Relaxed structures from a DFT study of W substituting for Si at the Σ9 (221)[1-10] symmetric tilt grain boundary in fluorite CoSi2

They can include metastable forms and reference structures, such as a clean host or a free molecule. Learned potentials proposed many of the starting structures, and made any amorphous part.

A slab (Co84Si167W), relaxed in r2SCAN with the first 42 atoms held:
252
Lattice="11.276 0 0 0 11.276 0 0 0 37.57" pbc="T T F"
Si 0.838 6.887 16.794
Si 4.597 6.887 16.794
Si 8.356 6.887 16.794
Si 2.748 1.218 16.913
Si 6.507 1.218 16.913
Si 10.266 1.218 16.913
Co 0.875 2.453 17.428
Co 4.633 2.453 17.428
Co 8.392 2.453 17.428
Si 2.754 3.601 17.701
Si 6.513 3.601 17.701
Si 10.271 3.601 17.701
Si 0.875 9.292 17.97
Si 4.634 9.292 17.97
Si 8.392 9.292 17.97
Co 2.731 10.625 18.199
Co 6.49 10.625 18.199
Co 10.249 10.625 18.199
Si 0.838 0.519 18.541
Si 4.596 0.519 18.541
Si 8.355 0.519 18.541
Si 1.045 6.157 19.025
Si 4.804 6.157 19.025
Si 8.562 6.157 19.025
Co 2.91 4.987 19.367
Co 6.669 4.987 19.367
Co 10.427 4.987 19.367
Si 1.008 3.654 19.596
Si 4.766 3.654 19.596
Si 8.525 3.654 19.596
Si 2.888 9.239 19.865
Si 6.646 9.239 19.865
Si 10.405 9.239 19.865
Co 1.008 8.091 20.138
Co 4.767 8.091 20.138
Co 8.525 8.091 20.138
Si 2.893 6.856 20.653
Si 6.652 6.856 20.653
Si 10.41 6.856 20.653
Si 1.044 1.249 20.772
Si 4.803 1.249 20.772
Si 8.562 1.249 20.772
Si 6.54 4.969 6.502
Si 10.283 5.046 6.52
Si 2.737 5.067 6.506
Co 4.694 6.27 6.808
Co 8.371 6.308 6.814
Co 0.87 6.358 6.807
Si 2.925 7.547 7.086
Si 10.164 7.593 7.081
Si 6.515 7.514 7.309
Si 4.597 1.905 7.397
Si 8.381 1.927 7.391
Si 0.856 1.959 7.375
Co 6.489 3.082 7.717
Co 10.253 3.139 7.694
Co 2.742 3.172 7.695
W 0.959 8.894 7.658
Si 10.099 10.114 8.013
Si 0.862 4.424 8.079
Si 4.639 4.399 8.103
Si 8.367 4.404 8.105
Si 6.459 10.007 8.161
Co 0.864 11.247 8.473
Co 8.319 11.254 8.533
Co 4.5 11.18 8.561
Si 6.408 1.172 8.989
Si 10.244 1.236 8.987
Si 2.691 1.262 8.994
Si 0.878 6.798 9.033
Si 4.641 6.906 8.995
Si 8.424 6.904 9.002
Co 2.756 8.225 9.368
Co 10.322 8.171 9.407
Co 6.542 8.113 9.502
Si 2.744 3.754 9.896
Si 6.495 3.762 9.895
Si 10.26 3.757 9.895
Si 4.664 9.346 9.927
Si 8.398 9.377 9.885
Si 0.89 9.479 10.02
Co 0.874 5.022 10.329
Co 4.605 5.029 10.319
Co 8.39 5.017 10.329
Si 0.855 0.639 10.744
Si 8.356 0.612 10.746
Si 4.588 0.593 10.754
Si 6.505 6.243 10.801
Si 2.757 6.316 10.751
Si 10.255 6.285 10.773
Co 2.728 1.869 11.21
Co 6.465 1.858 11.184
Co 10.248 1.858 11.193
Si 4.606 3.138 11.648
Si 8.362 3.117 11.645
Si 10.259 8.755 11.649
Si 0.848 3.135 11.655
Si 2.759 8.756 11.651
Si 6.505 8.752 11.696
Co 0.872 10.029 12.122
Co 4.622 10.008 12.114
Co 8.389 10.013 12.092
Si 4.617 5.639 12.545
Si 8.379 5.636 12.549
Si 2.754 11.274 12.544
Si 6.503 11.262 12.519
Si 10.254 11.271 12.533
Si 0.859 5.639 12.55
Co 2.735 6.89 12.993
Co 6.498 6.873 13.03
Co 10.257 6.889 13.004
Si 2.735 2.518 13.416
Si 6.492 2.51 13.402
Si 10.251 2.512 13.407
Si 4.618 8.14 13.445
Si 8.376 8.147 13.438
Si 0.857 8.153 13.447
Co 0.853 3.767 13.882
Co 4.614 3.77 13.881
Co 8.371 3.764 13.876
Si 0.861 10.64 14.32
Si 4.617 10.636 14.318
Si 8.379 10.633 14.307
Si 2.732 5.019 14.353
Si 6.492 5.008 14.368
Si 10.25 5.017 14.353
Co 2.741 0.631 14.728
Co 6.5 0.624 14.715
Co 10.255 0.626 14.722
Si 0.857 1.86 15.172
Si 4.621 1.86 15.171
Si 8.376 1.857 15.167
Si 2.726 7.5 15.2
Si 6.487 7.5 15.214
Si 10.245 7.501 15.203
Co 0.853 8.762 15.687
Co 4.61 8.761 15.685
Co 8.371 8.762 15.684
Si 6.493 10.015 16.048
Si 10.252 10.013 16.05
Si 0.853 4.339 16.057
Si 4.612 4.339 16.058
Si 8.371 4.337 16.055
Si 2.734 10.013 16.051
Co 2.722 5.629 16.657
Co 6.48 5.627 16.668
Co 10.238 5.628 16.657
Co 2.921 11.266 20.902
Co 6.68 11.266 20.899
Co 10.438 11.265 20.904
Si 2.909 4.377 21.517
Si 6.668 4.377 21.517
Si 10.427 4.377 21.517
Si 1.031 9.977 21.508
Si 4.79 9.977 21.507
Si 8.549 9.977 21.507
Co 1.033 3.125 21.881
Co 4.791 3.124 21.88
Co 8.55 3.124 21.88
Si 2.917 1.865 22.353
Si 6.676 1.864 22.352
Si 10.435 1.865 22.353
Si 1.027 7.498 22.399
Si 4.785 7.498 22.399
Si 8.544 7.498 22.399
Co 2.907 6.264 22.849
Co 6.666 6.264 22.849
Co 10.424 6.264 22.849
Si 2.913 10.653 23.203
Si 6.672 10.653 23.202
Si 10.431 10.653 23.203
Si 1.029 4.998 23.251
Si 4.788 4.998 23.251
Si 8.547 4.998 23.251
Co 1.035 9.408 23.682
Co 4.794 9.408 23.681
Co 8.552 9.408 23.681
Si 1.038 2.515 24.127
Si 4.796 2.515 24.127
Si 8.555 2.515 24.127
Si 2.915 8.156 24.157
Si 6.673 8.155 24.157
Si 10.431 8.156 24.157
Co 2.917 1.247 24.541
Co 6.676 1.247 24.541
Co 10.434 1.247 24.542
Si 1.038 0.002 25.013
Si 4.797 0.002 25.013
Si 8.555 0.002 25.013
Si 2.917 5.637 25.049
Si 6.676 5.637 25.049
Si 10.434 5.637 25.049
Co 1.039 4.388 25.462
Co 4.798 4.388 25.461
Co 8.556 4.388 25.461
Si 2.919 3.13 25.869
Si 6.677 3.13 25.869
Si 10.436 3.13 25.869
Si 1.039 8.772 25.915
Si 4.798 8.772 25.915
Si 8.556 8.772 25.915
Co 2.92 7.516 26.369
Co 6.678 7.516 26.369
Co 10.437 7.516 26.369
Si 2.921 0.623 26.764
Si 6.68 0.623 26.764
Si 10.439 0.623 26.764
Si 1.041 6.256 26.826
Si 4.8 6.256 26.826
Si 8.558 6.256 26.826
Co 1.044 10.666 27.238
Co 4.802 10.666 27.237
Co 8.561 10.666 27.237
Si 1.044 3.758 27.669
Si 4.803 3.757 27.669
Si 8.561 3.758 27.669
Si 2.924 9.413 27.673
Si 6.682 9.413 27.673
Si 10.441 9.413 27.673
Co 2.925 2.507 28.08
Co 6.684 2.507 28.079
Co 10.442 2.507 28.08
Si 1.046 1.267 28.56
Si 4.805 1.267 28.56
Si 8.563 1.267 28.56
Si 2.923 6.885 28.573
Si 6.682 6.885 28.573
Si 10.44 6.885 28.573
Co 1.044 5.607 29.04
Co 4.802 5.607 29.04
Co 8.561 5.607 29.04
Si 2.924 4.404 29.411
Si 6.682 4.404 29.411
Si 10.441 4.404 29.411
Si 1.044 10.06 29.469
Si 4.803 10.06 29.468
Si 8.562 10.06 29.468
Co 2.924 8.784 29.865
Co 6.683 8.784 29.866
Co 10.441 8.784 29.866
Si 1.045 7.567 30.193
Si 4.804 7.567 30.193
Si 8.563 7.567 30.193
Si 2.925 1.874 30.251
Si 6.684 1.874 30.25
Si 10.442 1.874 30.251
Co 1.045 0.687 30.763
Co 4.804 0.687 30.763
Co 8.562 0.687 30.763
Si 2.925 10.659 31.075
Si 6.684 10.659 31.075
Si 10.442 10.659 31.076
